formula, space group, system, functional, remark, energy of the lowest plasmon for the best-conducting or the mean polarisation [eV]
AlB2-type ScB2, -, -, "r²SCAN, for the best-conducting or the mean polarisation", -, 1.39
ScGeSi, #63, -, "r²SCAN, for the best-conducting or the mean polarisation", -, 16.83
CsRbAu, #63, "wavelength: 555, thickness: 200", "PBEsol, for the best-conducting or the mean polarisation", above a zero of ε1 at 0.77 eV that is too damped to count, 4.15
KBi, #51, "wavelength: 1550, thickness: 10", "r²SCAN, for the best-conducting or the mean polarisation", above a zero of ε1 at 0.90 eV that is too damped to count, 3.61
PdHg2, #225, "wavelength: 633, thickness: 10", "PBEsol, for the best-conducting or the mean polarisation", -, 8.46
AuZnAl, #216, -, "r²SCAN, for the best-conducting or the mean polarisation", -, 3.03
Li3Pd2Bi2, P-4m2, -, "r²SCAN, for the best-conducting or the mean polarisation", -, 2.46
Ca3SbF4, #123, -, "r²SCAN+rVV10, for the best-conducting or the mean polarisation", -, 2.48
beta-LiSn, #141, -, "r²SCAN, for the best-conducting or the mean polarisation", -, 13.08
SrCa2Tl3, #123, -, "r²SCAN, for the best-conducting or the mean polarisation", -, 10.44
Sc3CdC, #221, -, "r²SCAN, for the best-conducting or the mean polarisation", -, 7.43
Li4PtH4, #87, -, "r²SCAN+rVV10, for the best-conducting or the mean polarisation", -, 2.33
LiHfCu4, #216, -, "r²SCAN, for the best-conducting or the mean polarisation", -, 9.58
SrTl4, #87, "wavelength: 800, thickness: 10", "PBEsol, for the best-conducting or the mean polarisation", -, 9.74
Sr2Mg3Zn, #194, -, "r²SCAN, for the best-conducting or the mean polarisation", -, 9.96
Mg5InGa, #123, -, "r²SCAN, for the best-conducting or the mean polarisation", above a zero of ε1 at 0.86 eV that is too damped to count, 11.79
PtCu4Al2, #139, -, "r²SCAN, for the best-conducting or the mean polarisation", above a zero of ε1 at 4.90 eV that is too damped to count, 17.15
MgPtGe, #62, -, "r²SCAN, for the best-conducting or the mean polarisation", -, 17.72
Ca2Mg14Ag3, #166, "wavelength: 350, thickness: 10", "PBEsol, for the best-conducting or the mean polarisation", -, 10.01
AuCu3-type ThSn3, #221, -, "r²SCAN+rVV10, for the best-conducting or the mean polarisation", -, 14.79
Pt2CdGa, #123, -, "r²SCAN, for the best-conducting or the mean polarisation", -, 14.54
Li2PdPt, #62, "wavelength: 633, thickness: 10", "r²SCAN+rVV10, for the best-conducting or the mean polarisation", -, 9.00
AcSbTe2, #38, -, "r²SCAN, for the best-conducting or the mean polarisation", -, 14.71
C15 Laves phase BaRh2, -, -, "r²SCAN, for the best-conducting or the mean polarisation", -, 8.86